Computed values

amorphous In-Zn-O with In:Zn = 2:1, In atom (bonded to 5 O; 3.65 Å from the defect) at an O vacancy holding one H (charge -1; as H on metal; the missing O was bonded to 3 In and 1 Zn; nearest metals Zn at 1.8 Å, In at 1.8 Å, In at 2.2 Å, Zn at 2.9 Å and In at 3.2 Å) | LAK on r2SCAN geometries (remark: such values missed their lab check, which had only other elements; a learned potential made the glass; it may ionize in a larger cell; metals trap two of the electrons, and in HSE06 such forms are almost never as stable as charge +1) | ¹¹⁵In quadrupolar coupling constant C_Q 201 MHz
α-cristobalite SiO2(101) slab with single (Q3) silanols at a coverage of 4.9 nm⁻², O atom (in C2H6GaO3; bonded to H and O; accepting 2 H bonds from O, donating an H bond to O) of the adsorbed product of the step O-GaMe2* + O3 → O-GaMe(CH2-OOOH)* (earlier: GaMe3 binds at O-H and loses Me as CH4), coverage 0.61 per nm² | r2SCAN ΔSCF on r2SCAN+rVV10 geometries (remark: its lab check passed, but had no case like this; the product may have lower forms) | oxygen 1s ionisation energy referred to the adsorbate-free surface's vacuum level after calibration against a single measured line 538.74 eV | E_B(O 1s) − E_B(substrate O 1s) 0.77 eV | O 1s XPS shift due to initial-state effects, measured from the substrate's own peak 1.34 eV | ΔBE_final(O 1s) vs. substrate peak -0.57 eV
reaction of adsorbed NH with adsorbed O to form adsorbed OH and adsorbed N on rhodium (211) | optB88-vdW//rev-vdW-DF2 (remark: the same calculation in rev-vdW-DF2 missed its lab check) | transition-state energy relative to the separately adsorbed reactants 0.59 eV
the aqueous conversion of [Nb(C4H4O6)(OH)3(H2O)] (octahedral, singlet, ligand bound by 1 alcohol O and 1 carboxyl O, protonated at alcohol O and carboxyl O) to [NbO(C4H4O6)(OH)(H2O)2] (octahedral, singlet, ligand bound by 1 alcohol O and 1 carboxyl O, protonated at alcohol O and carboxyl O), balanced by liquid water; ligand, in any protonation state: L-tartrate | ωB97M-V/SMD//B3LYP-D4 with 12 explicit outer waters and a learned potential's vibrations (remark: not checked against measurements; unsure by about 10 kJ/mol) | standard free energy change ΔG° at 25 °C 13.0 kJ mol⁻¹
bare W(110), trichloro(propyl)silane adsorbed, 1.13 nm² cell | transition-state theory on optB88-vdW//r2SCAN+rVV10 (remark: not checked against measurements) | Arrhenius activation energy for molecular desorption (250 °C) 0.81 eV | base-10 logarithm of the rate constant for desorption of the intact molecule in s⁻¹ at 150 °C 7.9 | base-10 logarithm of the rate constant for desorption of the intact molecule in s⁻¹ at 250 °C 9.8 | base-10 logarithm of the rate constant for desorption of the intact molecule in s⁻¹ at 350 °C 11.0 | base-10 logarithm of the rate constant for desorption of the intact molecule in s⁻¹ at 450 °C 11.9
two-atom system of uncharged P and Ir in free space, lowest electronic state found | scalar-relativistic r2SCAN | relative energy E_rel of the second-lowest vs. the lowest electronic configuration found at 0.3 Å 0.88 eV | relative energy E_rel of the second-lowest vs. the lowest electronic configuration found at 0.35 Å 0.48 eV | relative energy E_rel of the second-lowest vs. the lowest electronic configuration found at 0.6 Å 0.05 eV | relative energy E_rel of the second-lowest vs. the lowest electronic configuration found at 0.7 Å 0.11 eV | relative energy E_rel of the second-lowest vs. the lowest electronic configuration found at 0.8 Å 0.85 eV | relative energy E_rel of the second-lowest vs. the lowest electronic configuration found at 1 Å 0.19 eV
amorphous 10:1:1 indium-gallium-zinc oxide, O atom (bonded to 3 In and 1 Zn at 1.95 to 2.30 Å), defect-free, quenched sample 1 | LAK on r2SCAN geometries (remark: such values missed their lab check; a learned potential made the glass) | nuclear quadrupole coupling constant C_Q of ¹⁷O 2.11 MHz
Ru/1T-PtSe2 monolayer with one upper-face Se monovacancy (one Ru atom, no substrate) | RPBE on r2SCAN+rVV10 geometries (remark: not checked against measurements; the top is a crossing of two electronic states; this method shows no barrier at that structure) | crossing barrier from the lower face to the upper face, with the landed adatom as initial state -0.01 eV